Computed values

optB88-vdW gives substitutional silver on the magnesium site (next to 4 Mg and 12 Zn) in Mg3IrZn8 intermetallic (P3m1) (1 in 9) (remark: doubtful: it includes the strain energy of another functional's geometry) a substitution energy of 0.04 eV.